Calculated properties

NbW3O8 [R3m]
functional: rVV10
remark: doubtful: the cell and its end members may not have kept one structure
energy relative to the composition-weighted average of NbO2 and WO2 in their R3m forms: -19.00 meV/atom